Computed values

PBEsol predicts that Cd2 Hg1 Te6 Zn3 [Cm, #8] has a ΔH$_f$ of -0.33 eV atom⁻¹.
HSE06 gives Au5 Ga1 Sc6 [Cmmm, #65] (remark: doubtful: it includes the strain energy of another functional's geometry) a ΔH$_f$ of -0.83 eV atom⁻¹.
PBEsol gives Cu5Ge [C2/m] a ΔH$_f$ of -0.02 eV atom⁻¹.
PBEsol+D3 gives Cd1 O3 Zn2 [Cmc2$_1$, #36] (remark: doubtful: it includes the strain energy of another functional's geometry) a ΔH$_f$ of -1.31 eV atom⁻¹.
PBEsol gives Co3 Cr1 Rh5 [Imm2, #44] (remark: doubtful) a ΔH$_f$ of 0.00 eV atom⁻¹.
optB88-vdW predicts that Al1 Sn1 Ti6 [P-3m1, #164] (remark: doubtful: it includes the strain energy of another functional's geometry) has a ΔH$_f$ of -0.24 eV atom⁻¹.
r2SCAN gives Ge4 Li4 Lu1 Pt4 Y3 [P-43m, #215] (remark: doubtful: the cell isn't fully relaxed) a ΔH$_f$ of -0.92 eV atom⁻¹.
rVV10 predicts that Pd9 Sc2 Te1 [P4/mmm, #123] has a ΔH$_f$ of -0.60 eV atom⁻¹.
LDA gives Pd1 Si1 Sr1 [P2$_1$3, #198] (remark: doubtful: it includes the strain energy of another functional's geometry) a ΔH$_f$ of -0.79 eV atom⁻¹.
r2SCAN predicts that CaGe3 [I4/mmm] has a ΔH$_f$ of -0.25 eV atom⁻¹.
HSE06 predicts that Mn3 Ni12 Ta1 [P4/mmm, #123] (remark: doubtful) has a ΔH$_f$ of -0.26 eV atom⁻¹.
SevenNet-l3i5 (machine-learned potential) predicts that NaScS2 [R-3m] has a ΔH$_f$ of -1.76 eV atom⁻¹.